Formula, System, Method, Remark, ¹⁷O quadrupole coupling C_Q (eQV_zz/h) [MHz]
amorphous InGaZnO_x (In/Ga/Zn molar ratio 3/1/1), "O atom (bonded to 4 In at 2.14 to 2.37 Å), defect-free, quenched sample 6", LAK on r²SCAN geometries, such values missed their lab check; a learned potential made the glass, -2.85